Computed values

Within GGA-PBE, NaBS2 (R3m) is found to have a density of 2.253 g/cm³, a mean distance to the nearest neighbour of 2.059 Å, a lattice constant a of 3.449 Å, a lattice constant c of 21.02 Å and a mean distance from the Na site to its 4 nearest neighbours of 2.632 Å.

Cu2InAlO4 (P-3m1) was studied in GGA-PBE, where its bulk modulus equals 138 GPa.